Simulation summary

Tl2Se in P-3m1 by r2SCAN+rVV10 → density of states within about 0.2 eV of the Fermi level 0.044 states/eV per atom
Co7Al2 in P-3m1, no spin by vdW-DF-C09 (remark: doubtful: it includes the strain energy of another functional's geometry) → energy relative to the ferromagnetic start 179.4 meV per Co atom